AmAs (Fm-3m): calculated and measured properties

Lattice constant a
- expt.: 5.874 Å (NaCl type)
- expt.: 5.876 Å (NaCl type)
- calculated, GGA-PBEsol: 5.812 Å